hexagonal PdRuMn6 (P-6m2), +1.5% biaxial strain in the (0001) plane, other dimensions held by DFT-PBEsol => calculated electronic band gap 0.00 eV
GdNbO4 (Cmmm) by DFT-PBE => highest spin magnetic moment among all atomic sites 6.762 μ_B
InLiH2F2 (R3m), at 8 GPa by PET-OMat-S (machine-learned potential) => volume 10.0 A^3/atom
Ba2ZrRuO6 (P4/mmm) by MACE-MPA-0 (machine-learned potential) => formation energy from the elements -2.62 eV/atom
tetragonal Y2Si3N4O3 (P-421m) by AM05 => calculated minimum direct band gap 3.426 eV
ZnCd3S4 (Cm), +3% uniaxial strain along [001], other dimensions held by PBE+D3(BJ) => E_strain 5.664 meV/atom, uniaxial normal stress (compression negative) 2.516 GPa
tetragonal ordered Zn0.5Cd0.5SnO2 (P4mm) by DFT-PBE => calculated density 5.609 g/cm³, mean nearest-neighbour distance 2.165 Å, lattice constant a 3.889 Å, lattice parameter c 9.380 Å, Cd-site bond length averaged over the 2 nearest neighbours 2.285 Å
Al8P3As5 (P2) by MACE-MPA-0+D3(BJ) (machine-learned potential) => Voigt–Reuss–Hill shear modulus 37.99 GPa, isotropic Young's modulus in the Voigt–Reuss–Hill (VRH) scheme 100.4 GPa, isotropic Poisson ratio (VRH) 0.322, theoretical Vickers hardness (Hv, empirical model) 5.736 GPa, longitudinal sound velocity vl (polycrystalline) 6.653 km/s, transverse sound velocity vt of the polycrystalline aggregate 3.410 km/s
cubic SnZrPb2O6 (Fm-3m) by MACE-MPA-0 (machine-learned potential) => formation energy from the elements -2.04 eV/atom
hcp Sn by DFT-PBE (remark: without LO-TO splitting) => highest-frequency Γ mode without LO–TO splitting 90 1/cm; vs lab value: Sn (β-Sn, I41/amd): highest zone-centre phonon 126.6 cm⁻¹ (Γ5 mode, zero-pressure value of fit to pressure data, Raman spectroscopy)
rhombohedral PdCo (R-3m), -0.5% uniaxial strain along [0001] by MACE-MPA-0 (machine-learned potential) => volume 13.4 A^3/atom
tetragonal Cr2Nb2CN (P4mm) by PET-OMAD-S (machine-learned potential) => volume 11.1 A^3/atom
WSeTe (P63mc) by rVV10 => incompressibility 47 GPa
D022 Al3Nb (I4/mmm) by MACE-MPA-0 (machine-learned potential) => lowest zone-centre optic mode frequency (negative when imaginary) 188.5 1/cm
rhombohedral Sn2LaBaO6 (R32), at 6 GPa by BLYP => average DOS within approximately ±0.2 eV of the Fermi level 0.105 states/eV per atom
monoclinic V2NbHfO8 (C2/m) by DFT-PBE => formation energy from the elements -2.70 eV/atom
trigonal PtVTe4 (P-3m1) by PET-OMat-S (machine-learned potential) => lowest zone-centre optic mode frequency (negative when imaginary) 26.20 1/cm
coloradoite (HgTe) by DFT (r2SCAN) => incompressibility 40 GPa; vs lab value: bulk modulus 43 GPa (zincblende)
rhombohedral Sc3PrB4O12 (R32) by hybrid DFT (HSE06) => calculated electronic band gap 5.13 eV
cubic PtMoTi2 (Fm-3m) by PET-OMat-S (machine-learned potential) => incompressibility 187 GPa
monoclinic SnSi5C6 (Cm) by DFT-PBE => volume 11.4 A^3/atom
In3Se2S, atomically thin sheet by HSE06@PBE => valence band maximum below the vacuum level 6.52 eV
WTe2, atomically thin sheet, +2% biaxial strain in its plane by PET-OMAD-S (machine-learned potential) => lowest zone-centre optic mode frequency (negative when imaginary) 118.7 1/cm
TiTaO4 (P-4m2), on the lattice of YTaO4 by DFT-PBE => calculated electronic band gap 0.00 eV
orthorhombic WHfSiGe (Pmmm) by DFT (r2SCAN) => formation energy from the elements -0.03 eV/atom
cubic CsSnBr3 (Pm-3m), +2% uniaxial strain along [110], other dimensions held by HSE06@PBE => calculated minimum direct band gap 1.293 eV
orthorhombic MgGeO2 (Cmc21) by MACE-MPA-0 (machine-learned potential) (remark: doubtful: it relaxed to a cell whose proportions differ from the given one's by over 8%) => volume 13.1 A^3/atom
rhombohedral InLiO2 (R-3m) by HSE06@PBE => calculated minimum direct band gap 3.761 eV
orthorhombic Sn2Cu3Ni3 (Amm2), +2.4% biaxial strain in the (100) plane, other dimensions held by DFT-PBE => mean nearest-neighbour distance 2.613 Å, minimum first-shell coordination distance d_min of Ni 2.613 Å, longest Ni bond length in the first coordination shell 2.933 Å
orthorhombic TiSi (Cmmm) by PET-MAD-S 1.6 (machine-learned potential) (remark: without LO-TO splitting) => highest-frequency Γ mode without LO–TO splitting 365 1/cm
Al2S3 (R-3) by DFT-PBE => lowest zone-centre optic mode frequency (negative when imaginary) 160.8 1/cm
CoNiO2 (P2/m), -3% biaxial strain in the (010) plane by DFT-PBEsol (remark: doubtful: the result may have an error that comes from the set-up or the analysis) => highest spin magnetic moment among all atomic sites 2.349 μ_B